Computed values

Within CCSD(T)//ωB97X-D3(BJ), gaseous ZrBr (name: zirconium monobromide) (remark: a ground state's spin is unsure) is found to have a vertical ionization potential of 6.55 eV.
gaseous InMe2(O2CH) (name: (formato)dimethylindium) was studied in r2SCAN-D4//ωB97X-D3(BJ) (remark: not checked against measurements), where its vertical ionization potential equals 9.49 eV, its IP_ad equals 8.61 eV, its AEA (anion rearranges) equals 0.46 eV and its vertical detachment energy of the isomerized anion equals 1.86 eV.
Within PBE0-D3(BJ)//ωB97X-D3(BJ), gaseous TaF4(NHtBu) (name: (tert-butylamido)tetrafluorotantalum) (remark: not checked against measurements) is found to have a vertical ionization potential of 9.90 eV, an E(neutral) − E(anion) with both at the neutral equilibrium geometry of 0.39 eV, an EA_ad of 0.77 eV and an anion vertical detachment energy of 1.50 eV.
Within B2GP-PLYP-D3(BJ)//ωB97X-D3(BJ), gaseous ZrHF2 (name: difluorohydridozirconium) (remark: not checked against measurements) is found to have a vertical ionization potential of 8.09 eV, an IP_ad of 7.74 eV, an E(neutral) − E(anion) with both at the neutral equilibrium geometry of 0.77 eV, an EA_ad of 0.81 eV and an anion vertical detachment energy of 0.86 eV.
gaseous SnH(SiH3) (name: hydrido(silyl)tin) was studied in B2GP-PLYP-D3(BJ)//ωB97X-D3(BJ) (remark: not checked against measurements), where its vertical ionization potential equals 8.37 eV, its adiabatic ionization energy (rearranged cation) equals 7.29 eV, its E(neutral) − E(anion) with both at the neutral equilibrium geometry equals 1.42 eV, its EA_ad equals 1.52 eV and its anion vertical detachment energy equals 1.58 eV.
Within PBE0-D3(BJ)//ωB97X-D3(BJ), gaseous SiH2F(NsBu2) (name: (di-sec-butylamino)fluorosilane) (remark: not checked against measurements) is found to have a vertical ionization potential of 8.26 eV and an IP_ad of 7.79 eV.
Within PBE0-D3(BJ)//ωB97X-D3(BJ), gaseous InFBr2 (name: dibromofluoroindium) (remark: not checked against measurements) is found to have a vertical ionization potential of 10.83 eV, an IP_ad of 10.46 eV, an E(neutral) − E(anion) with both at the neutral equilibrium geometry of 1.33 eV, an EA_ad of 2.44 eV and an anion vertical detachment energy of 3.38 eV.
Within r2SCAN-D4//ωB97X-D3(BJ), gaseous Sb(OMe)2 (name: dimethoxoantimony) (remark: not checked against measurements) is found to have a vertical ionization potential of 7.59 eV, an IP_ad of 6.96 eV, an E(neutral) − E(anion) with both at the neutral equilibrium geometry of 0.84 eV, an EA_ad of 1.10 eV and an anion vertical detachment energy of 1.20 eV.
Within r2SCAN-D4//ωB97X-D3(BJ), gaseous Mo(CO)3(NH3) (name: amminetricarbonylmolybdenum) (remark: not checked against measurements) is found to have a vertical ionization potential of 7.54 eV, an IP_ad of 7.37 eV, an E(neutral) − E(anion) with both at the neutral equilibrium geometry of 0.77 eV, an EA_ad of 0.89 eV and an anion vertical detachment energy of 0.93 eV.
gaseous SiH2(PMe3) (name: dihydrido(trimethylphosphine)silicon) was studied in ωB97M-V//ωB97X-D3(BJ) (remark: not checked against measurements), where its vertical ionization potential equals 7.37 eV and its IP_ad equals 6.70 eV.
gaseous Ti(NEtMe)2 (name: bis(ethylmethylamido)titanium) was studied in PBE0-D3(BJ)//ωB97X-D3(BJ) (remark: not checked against measurements), where its vertical ionization potential equals 5.72 eV, its adiabatic ionization energy (rearranged cation) equals 5.24 eV, its E(neutral) − E(anion) with both at the neutral equilibrium geometry equals 0.15 eV, its EA_ad equals 0.21 eV and its anion vertical detachment energy equals 0.26 eV.
Within r2SCAN-D4//ωB97X-D3(BJ), gaseous FeCpCl(CO)2 (name: dicarbonylchloro(cyclopentadienyl)iron) (remark: not checked against measurements) is found to have a vertical ionization potential of 7.81 eV, an IP_ad of 7.69 eV, an E(neutral) − E(anion) with both at the neutral equilibrium geometry of 0.75 eV, an EA_ad of 1.52 eV and an anion vertical detachment energy of 2.07 eV.
Within ωB97M-V//ωB97X-D3(BJ), gaseous In(iPr-fmd)2 (name: bis(N,N'-diisopropylformamidinato)indium) (remark: not checked against measurements) is found to have a vertical ionization potential of 6.32 eV, an IP_ad of 4.93 eV, an E(neutral) − E(anion) with both at the neutral equilibrium geometry of 0.85 eV, an AEA (anion rearranges) of 1.92 eV and a vertical detachment energy of the isomerized anion of 3.03 eV.
gaseous Mn(O2CH)2 (name: bis(formato)manganese) was studied in r2SCAN-D4//ωB97X-D3(BJ) (remark: not checked against measurements), where its vertical ionization potential equals 9.61 eV and its IP_ad equals 8.27 eV.
gaseous Mg(iPr-amd)2 (name: bis(N,N'-diisopropylacetamidinato)magnesium) was studied in r2SCAN-D4//ωB97X-D3(BJ) (remark: not checked against measurements), where its vertical ionization potential equals 6.39 eV and its IP_ad equals 6.42 eV.
gaseous ScCl2(OiPr) (name: dichloro(isopropoxo)scandium) was studied in r2SCAN-D4//ωB97X-D3(BJ) (remark: not checked against measurements), where its vertical ionization potential equals 9.76 eV, its IP_ad equals 9.36 eV, its E(neutral) − E(anion) with both at the neutral equilibrium geometry equals 1.03 eV, its EA_ad equals 1.25 eV and its anion vertical detachment energy equals 1.48 eV.